Ba2InGa7 (P-4m2), neutral Ga vacancy (site 2 of 5), 30-atom cell, from the pure elements
functional: PBEsol
remark: doubtful
formation energy: 0.88 eV

rhombohedral RuIr3O8 (R-3, #148)
functional: vdW-DF2
density of states within about 0.4 eV of the Fermi level: 0.619 states/eV per atom

hexagonal NbCoSi (P-62m, #189)
functional: PBEsol
formation energy: -0.71 eV per atom

wurtzite GaAs (P63mc), Ni substituting for Ga, 1 in 18
functional: LDA
remark: doubtful: it includes the strain energy of another functional's geometry
substitution energy: 1.47 eV

orthorhombic CsKAgSb (Ama2, #40), (110) slab, 12.8-Å-thick slab
functional: MS-B86bl
remark: doubtful: it includes the strain energy of another functional's geometry
surface energy: 0.42 J/m²

Hf2Sn, (001)-cut slab, with a thickness of about 14 Å
functional: r²SCAN
calculated band gap: 0.00 eV

LaIr4Ge6 (I-42m), (001) surface, 4.5 Å film
functional: r²SCAN
surface energy: 1.30 J/m²

monoclinic ordered Rb0.2K0.8F (C2/m, #12), (110) slab, 10.8-Å-thick slab
functional: LDA
remark: doubtful: it includes the strain energy of another functional's geometry
surface energy: 0.55 J/m²